Simulation summary

Cd$_6$TeSe$_5$ (space group P1, triclinic) / HSE06 (remark: doubtful: it includes the strain energy of another functional's geometry) / formation energy from the elements -0.61 eV per atom
MgSiB4 (space group P6/mmm) / r2SCAN+D3(BJ) (remark: doubtful: it includes the strain energy of another functional's geometry) / formation energy from the elements 0.17 eV per atom
V2WFe (space group Fm-3m) / RPA@r2SCAN / formation energy from the elements -0.05 eV per atom
silicon ditelluride (SiTe$_2$) (space group P2$_1$/c, monoclinic) / vdW-DF2 (remark: doubtful: it includes the strain energy of another functional's geometry) / formation energy from the elements 0.05 eV per atom
Sn$_6$AgNi (space group R$\bar{3}$, rhombohedral) / MS-B86bl (remark: doubtful: it includes the strain energy of another functional's geometry) / formation energy from the elements -0.02 eV per atom
Zn$_7$CdO$_8$ (space group P3m1, trigonal) / GGA-PBEsol / formation energy from the elements -1.41 eV per atom
Bi$_2$Ga$_2$Au$_5$Co (space group P3m1, trigonal) / OFR2 (remark: doubtful: it includes the strain energy of another functional's geometry) / formation energy from the elements 0.05 eV per atom
Al$_2$Ir$_2$Fe$_2$MnTi (space group P$\bar{4}$m2, tetragonal) / GGA-PBEsol / formation energy from the elements -0.56 eV per atom
Ni$_2$CoHf$_3$Si$_3$ (space group P3m1, trigonal) / MACE-MPA-0 (machine-learned potential) / formation energy from the elements -0.31 eV per atom
SnCoRhCeSi (space group Imm2, orthorhombic) / SevenNet-0 (machine-learned potential) / formation energy from the elements -0.71 eV per atom
VFeAs2 (space group Pmc21) / MACE-MPA-0 (machine-learned potential) / formation energy from the elements -0.31 eV per atom
Hg$_7$MgO$_8$ (space group Cm, monoclinic) / LDA (remark: doubtful: it includes the strain energy of another functional's geometry) / formation energy from the elements -0.64 eV per atom
BaPtBiO6 (space group P312) / LAK (remark: doubtful: it includes the strain energy of another functional's geometry) / formation energy from the elements -1.36 eV per atom
MgAt$_2$ (space group I$\bar{4}$2d, tetragonal) / HSE06 / formation energy from the elements -1.30 eV per atom
Sb2AsSe2 (space group C2/m) / SOGGA (remark: doubtful: it includes the strain energy of another functional's geometry) / formation energy from the elements -0.14 eV per atom
TaBaO$_3$ (space group P6$_3$/mmc, hexagonal) / GGA-PBEsol / formation energy from the elements -2.97 eV per atom
Mn$_8$CrVHf$_6$ (space group I4/mmm, tetragonal) / PET-OMat-S (machine-learned potential) / formation energy from the elements -0.12 eV per atom
PbSi$_7$C$_2$ (space group Cm, monoclinic) / PET-OMat-S (machine-learned potential) / formation energy from the elements 0.35 eV per atom
PtHf$_2$Se$_6$ (space group R$\bar{3}$, rhombohedral) / LDA (remark: doubtful: it includes the strain energy of another functional's geometry) / formation energy from the elements -0.94 eV per atom
Al$_5$InNAs$_5$ (space group Pmm2, orthorhombic) / r2SCAN+rVV10 (remark: doubtful: it includes the strain energy of another functional's geometry) / formation energy from the elements -0.51 eV per atom
Pb$_3$MgS$_2$SeTe (space group I4mm, tetragonal) / SCAN+rVV10 (remark: doubtful: it includes the strain energy of another functional's geometry) / formation energy from the elements -0.68 eV per atom
GaPt$_2$Hg$_2$ (space group Immm, orthorhombic) / r²SCAN / formation energy from the elements -0.23 eV per atom
Ge$_3$Sc$_2$Se$_3$Te$_3$ (space group R3m, rhombohedral) / LDA (remark: doubtful: it includes the strain energy of another functional's geometry) / formation energy from the elements -0.79 eV per atom
MnTi$_4$ (space group I4/m, tetragonal) / HSE06 / formation energy from the elements 0.17 eV per atom